NaZn(OH)3·3H2O [P-1] by r2SCAN+rVV10 => elastic modulus c24 -5.3 GPa, elastic modulus c25 2.1 GPa, elastic modulus c26 -5.9 GPa, elastic modulus c34 -5.3 GPa, elastic modulus c35 5.6 GPa, elastic modulus c36 -1.9 GPa
monoclinic Sr2NiNbO6 [#12] by r2SCAN+U => minimum nickel–oxygen bond distance d_min 1.96 angstrom, minimum niobium–oxygen bond distance d_min 1.97 angstrom, minimum strontium–oxygen bond distance d_min 2.61 angstrom
orthorhombic Zn2SiO5 [#44] by r2SCAN + SOC => spin-orbit-induced spin splitting in the valence band 1 meV, conduction-electron spin splitting 0.00 meV
monoclinic LaAlGeO5 [#15] by hybrid DFT (HSE06) => calculated energy gap 5.49 eV